[r2SCAN with HSE06's shift] amorphous As30Ge24Te26Se20 (remark: a learned potential made the glass): real part of the refractive index at 1550 nm = 3.655
[r2SCAN] amorphous Zr43Ta34Hf23 oxide (remark: a learned potential made the glass): static dielectric constant = 20.0
[r2SCAN with HSE06's shift] amorphous In56Ge29W15 oxide (remark: a learned potential made the glass): calculated optical band gap (Tauc) = 3.56 eV, real part of the refractive index at 633 nm = 2.009
[r2SCAN] a-Sn0.65Zn0.3Zr0.05O1.7 (remark: a learned potential made the glass): static dielectric constant = 14.2
[r2SCAN] a-Y0.4Zr0.31Ta0.29O1.94 (remark: a learned potential made the glass): static dielectric constant = 20.8
[r2SCAN with HSE06's shift] a-Te0.65As0.26Ge0.09 (remark: a learned potential made the glass; this method failed a lab check: Tauc gap, between like materials): calculated optical band gap (Tauc) = 0.656 eV
[r2SCAN+rVV10] a-Ge0.36Ti0.22Nb0.06Te0.36O2.03 (remark: a learned potential made the glass): density = 4.699 g cm⁻³, elastic modulus = 62.8 GPa, average cation coordination number = 4.51, mean bond length ⟨d⟩ = 1.877 Å, formation energy per atom (E_form) = -1.91 eV/atom
[r2SCAN+rVV10] amorphous 47.1Ta2O5·52.9TiO2 (remark: a learned potential made the glass): density = 6.571 g cm⁻³, elastic modulus = 98.3 GPa, average cation coordination number = 5.67, mean bond length ⟨d⟩ = 1.956 Å, formation energy per atom (E_form) = -3.10 eV/atom
[r2SCAN] amorphous Fe80B13W7 (remark: a learned potential made the glass): density = 8.605 g cm⁻³, average coordination number = 12.4, mean bond length ⟨d⟩ = 2.540 Å, formation energy per atom (E_form) = 0.121 eV/atom
[r2SCAN+rVV10] amorphous silicon yttrium magnesium aluminum oxynitride (Y/(Si+Y+Mg+Al) = 0.19, Mg/(Si+Y+Mg+Al) = 0.18, Al/(Si+Y+Mg+Al) = 0.12, N/(N+O) = 0.18) (remark: a learned potential made the glass): density = 3.331 g cm⁻³, elastic modulus = 113 GPa, average cation coordination number = 4.65, mean bond length ⟨d⟩ = 1.927 Å, formation energy per atom (E_form) = -2.81 eV/atom
[r2SCAN+rVV10] amorphous 47.7In2O3·32.8SiO2·8.6Ga2O3·10.9WO3 (remark: a learned potential made the glass): density = 5.946 g cm⁻³, elastic modulus = 102 GPa, average cation coordination number = 5.22, mean bond length ⟨d⟩ = 2.028 Å, formation energy per atom (E_form) = -2.13 eV/atom
[r2SCAN+rVV10] a-Se0.52Sb0.48 (remark: a learned potential made the glass): density = 5.353 g cm⁻³, elastic modulus = 21.2 GPa, average coordination number = 2.62, mean bond length ⟨d⟩ = 2.686 Å, formation energy per atom (E_form) = -0.139 eV/atom